With r²SCAN, we obtain for MoCoB (Pnma) a plasmonic quality −ε1/ε2 at 450 nm of 0.00, a reflectance at 450 nm of 55 % and a contrast of the reflectance between polarisations at 450 nm of 8 points.